Simulation summary

Q: What does scalar-relativistic r2SCAN give for a single gas-phase pair of neutral Re and Hg atoms (lowest-energy state found, μ > 0 for Hg(δ+) polarity)?
A: The permanent dipole moment (PDM) at R = 0.45 Å is 0.40 D, the permanent dipole moment (PDM) at R = 0.5 Å is -2.08 D, the permanent dipole moment (PDM) at R = 0.6 Å is -3.84 D, the permanent dipole moment (PDM) at R = 0.7 Å is -1.37 D, the permanent dipole moment (PDM) at R = 0.8 Å is -0.64 D and the permanent dipole moment (PDM) at R = 0.9 Å is -0.37 D.